Calculations on the dication [Ce(C₆H₅O₃)(H₂O)₆]²⁺ in water (dodecahedral, doublet, ligand bound by 1 carbonyl O and 1 phenolic O; ligand, in any protonation state: maltolate) with ωB97M-V/SMD//B3LYP-D4 with no outer waters yield a partial charge on Ce from IAO population analysis of 1.47 e, an intrinsic atomic orbital charge on the maltolate ligand of -0.41 e, an IAO charge per coordinated H2O (avg.) of 0.16 e, an IAO charge on the most positive H of 0.429 e and a spin population at the Ce center of 1.01. With ωB97M-V/SMD//B3LYP-D4, we obtain for Si-O bond rupture in the Si(C₆H₅)(OH)₂-OSiH₃ model cluster by water in aqueous solution, representing a low-k film or a silane monolayer (pure water, 3 explicit water molecules added, via the associative pathway) (remark: this method missed its lab check) a G(reactant complex) − G(separated reactants) at 25 °C of 5.7 kJ mol⁻¹, a Gibbs free energy of the first transition state (Si-O bond formation) relative to the separated reactants at 25 °C of 48.7 kJ mol⁻¹, a ΔG of the first intermediate (adduct) vs. separated reactants at 25 °C of 48.1 kJ mol⁻¹, a free energy of the hydrogen-transfer transition state TS2 with respect to the isolated reactants at 25 °C of 87.4 kJ mol⁻¹, a ΔG(IM2) relative to isolated reactants (adduct, T = 25 °C) of 86.2 kJ mol⁻¹ and a Gibbs energy ΔG of the post-reactive complex relative to the reactants at infinite separation (25 °C) of 23.6 kJ mol⁻¹. Calculations on the gas-phase ligand exchange TiCpCl3 + Al(CH3)3 → Ti(CH3)Cl3 + Al(CH3)2Cp with ωB97M-V//ωB97X-D3(BJ) yield a κ_Eck at 100 °C for the highest-lying TS of 1, a κ_Eck at 200 °C for the highest-lying TS of 1, a κ_Eck at 300 °C for the highest-lying TS of 1 and a κ_Eck at 400 °C for the highest-lying TS of 1. Calculations on Ca_Zr–Hᵢ in m-zirconia (charge 0, spin 1/2, about C1 symmetry, nucleus: O with 2 Zr at 2.09 to 2.14 Å, 1 O at 2.30 Å and 1 Ca at 2.50 Å, with the most spin) with HSE06 (remark: this charge is never the stable one) yield a ¹⁷O A_iso of -53.6 MHz, a uniaxial hyperfine constant b of the oxygen-17 nucleus (A∥ = a + 2b) of -100 MHz, an electric quadrupole interaction constant eQV_zz/h of O-17 of -11.4 MHz, an electric field gradient asymmetry parameter of 0.30, an integrated spin magnetization in the atom's Voronoi volume of 0.654 electrons and a spin-up minus spin-down s occupation in the atom's PAW sphere of 0.011 electrons. With transition-state theory on RPBE//r²SCAN+rVV10, we obtain for the reaction OH* + AcOH → OAc* + H2O (surface group's replacement) on hydroxylated (110) face of rutile SnO₂ with 4.7 terminal OH and 4.7 bridging OH per nm² (1.29 nm² slab cell) (remark: not checked against measurements; sensitive to the slab's thickness) a log10 r (r in s⁻¹ per free site), from the gas phase at 1 Torr and 100 °C of -17.7, a log10 r (r in s⁻¹ per free site), from the gas phase at 1 Torr and 200 °C of -14.0, a log10 r (r in s⁻¹ per free site), from the gas phase at 1 Torr and 300 °C of -11.6 and a log10 r (r in s⁻¹ per free site), from the gas phase at 1 Torr and 400 °C of -9.9. Calculations on a C atom (in C6H14O2Ti; bonded to H, O and 2 C; one of 2 alike) of the adsorbed product of the step O-H* + O-Ti(OiPr)3* → (O)2Ti(OiPr)2* + iPrOH (earlier: Ti(OiPr)4 binds at O-H and loses OiPr as iPrOH) on a-InGaZnO₄ with OH coverage of 6.9 nm⁻² (adsorbed at a surface density of 0.86 × 10¹⁴ per cm²) with PBEsol ΔSCF on r²SCAN+rVV10 geometries (remark: its lab check passed, but had no case like this; one small patch, and a learned potential made the glass; the surface is metastable, as it has a lower form; the product may have lower forms) yield a BE(C 1s) relative to E_vac of the surface prior to adsorption (single-line experimental calibration) of 291.24 eV. With HSE06 on r²SCAN geometries, we obtain for a Ga atom (bonded to 5 O; 3.66 Å from the defect) at an O vacancy holding one H (charge -1; as H on metal; the missing O was bonded to 3 In and 1 Ga; nearest metals Ga at 1.8 Å, In at 2.2 Å, In at 2.4 Å, In at 2.7 Å and Ga at 2.8 Å) in amorphous oxide of In and Ga in the atomic ratio 1:2 (remark: such values missed their lab check; a learned potential made the glass; metals trap two of the electrons, and in HSE06 such forms are almost never as stable as charge +1; includes a lasting rearrangement of the glass; the sign means little, as η is near 1) a ⁷¹Ga C_Q of 8.6 MHz. With HSE06 + transition-state theory with r²SCAN prefactors, we obtain for interstitial H in amorphous In2O3 (in cells of 150 atoms) (150-atom sample no. 6) (remark: a learned potential made the glass; the activation energy is too high, to judge by measurements on In-Ga-Zn oxides) an E_a of defect diffusion in charge state +1, 100–400 °C of 1.47 eV and a log10 of the frequency factor D_0 for diffusion in cm²/s, charge +1, 100–400 °C of -0.7. With HSE06, we obtain for S_N–Hᵢ in boron nitride (#216) (charge +1, spin 1/2, about Cs symmetry, nucleus: H with 1 N at 1.03 Å and 1 B at 1.34 Å, part of the defect, 1.34 Å from the atom with the most spin) (remark: this charge is never the stable one) an isotropic hyperfine constant a of the ¹H nucleus of -32.0 MHz, a ¹H dipolar hyperfine coupling T (A∥ = a_iso + 2T) of 53.5 MHz, an integrated spin magnetization in the atom's Voronoi volume of 0.135 electrons, a spin-up minus spin-down s occupation in the atom's PAW sphere of -0.003 electrons and a net p-electron spin within the atom's projector augmented-wave sphere of 0.043 electrons. With r2SCAN, we obtain for Mo substituting for Si at the coincidence interface of Si-terminated CoSi2(111) with Ta-terminated WC-type TaN(0001) (one solute atom per 0.86 nm², matched at 7:12 surface cells, rotated by 10.9°, TaN strained by -2.2% and -2.2%) (remark: not checked against measurements; an idealized interface, with no sites tried inside the TaN; may depend strongly on the coverage; the conductor would break within itself first) a surface segregation energy of a substitutional solute from bulk CoSi₂ onto the CoSi₂ fracture surface (< 0 when bound) of -0.31 eV. With rev-vdW-DF2//r²SCAN+rVV10, we obtain for the reaction O-H* + O-ZrCl3* → (O)2ZrCl2* + HCl (later ligand exchange; following O-H* + ZrCl4 → O-ZrCl3* + HCl; the grafted Zr is bonded to one O and one OH of the surface) on α-cristobalite SiO₂(101) terminated by 4.9 non-geminal single silanol groups per nm² (1.63 nm² slab cell) (remark: not checked against measurements) a reaction energy ΔE_r to the isolated products of 0.65 eV, a pre-desorption reaction energy (to adsorbed products) of 0.49 eV and an E_des (product) of 0.16 eV. Calculations on Al_Ge–V_O in alpha-quartz germanium dioxide (#152) (lowest-energy structure taken separately for each charge) with HSE06 (remark: the supercell may bias an open shell's anisotropy; not checked against measurements) yield a dE_f/dε for biaxial strain in the (001) plane, tension positive, q = 0 of -21 meV/%, a minimum ∂E_form/∂ε over orientations, uniaxial tension along [100] with lateral relaxation, charge state 0 of -38 meV/% and a strain sensitivity of the defect formation energy under [100] uniaxial tensile stress, signed maximum over orientations (q = 0) of 24 meV/%.